DFT results

| compound | space group | system | method | remark | result |
|---|---|---|---|---|---|
| Pb3MgS2Se2 | R-3m | - | AM05 | - | theoretical smallest direct gap 0.689 eV |
| Cu2ThBa2Se5 | C2/m | - | r2SCAN+D3(BJ)-ATM | - | theoretical band gap 0.9 eV |
| PtCoF6 | R-3 | substitutional Cr impurity at the Co site, 1 in 4 | DFT-PBEsol | - | net spin moment of the cell 11 μB; largest spin moment on one atom 2.593 μB |
| AlLa3O | Pm-3m | substitutional N impurity at the O site, 1 in 8 | r2SCAN+D3(BJ) | - | substitution energy 2.8 eV |
| bridgmanite (MgSiO3) | Pnma | Bi substituting for Mg, 1 in 8 | DFT-HSE06 | doubtful | largest spin moment on one atom 0.213 μB |
| MoRh2O6 | P4_2/mnm | (001) facet, 9.0 Å film | DFT-HSE06 | doubtful | theoretical band gap 0.6 eV |
| Pt2RuSc3 | P-3m1 | (10-10) facet, 15.8 Å film | optB86b-vdW | - | work function 3.7 eV |
| PtS2 | - | neutral Pt antisite on the S site in a sheet, 36-atom cell | DFT-r2SCAN | doubtful | ionization potential 6.4 eV |